DFT results

With r2SCAN-D4//ωB97X-D3(BJ), we obtain for gaseous SiF2(OH) (name: difluoro(hydroxo)silicon) (remark: not checked against measurements) an ionization energy without geometry relaxation of 9.78 eV, an adiabatic ionization energy of 8.36 eV, an EA (vertical) of 1.03 eV, an EA_adiab of 1.79 eV and an E(neutral) − E(anion) at the anion's equilibrium geometry of 2.68 eV.